Formula & Symmetry & Functional & Remark & Highest optical phonon frequency at Γ [cm-1] \\
\hline
Lu4SnC2Bi & P-6m2 & HSE06 & without LO-TO splitting & 516 \\